We ran r2SCAN on vacancy-assisted Ru migration in RhSi in Pnma (at a Rh lattice site with a paired Rh vacancy, cell axes ordered b < a < c) (remark: not checked against measurements; activation energies built on it missed their lab check) and found that its migration energy along [010] is 2.90 eV, its upper bound on the migration barrier within the (001) plane is 3.08 eV, its upper bound on the migration barrier for three-dimensional diffusion is 3.69 eV and its highest transition-state energy among the impurity hops, referenced to the ground-state impurity–vacancy complex is 2.90 eV.
We ran r2SCAN on the Au interstitial (Au(i)) in Al8SbAs7 in F-43m (ordered alloy) (remark: this charge state isn't settled) and found that its Bader charge on Au for defect charge state q = +1 is -0.94 e and its Bader charge on Au for defect charge state q = -1 is -1.29 e.
We ran PBEsol on N diffusion along the symmetrical [1-10] tilt boundary (Σ = 3, (111) boundary plane) in body-centred cubic Mo (remark: the same calculation in r2SCAN missed its lab check) and found that its segregation energy relative to the most stable site in bulk Mo (negative = favourable) is -2.42 eV.
We ran LDA on PBEsol geometries on randomly distributed substitutional Sb on Al sites in Al2Cu in I4/mcm (c = 2.9/100 per lattice site, or 4% relative to Al sites only) and found that its DOS at E_F is 0.32 states/(eV atom).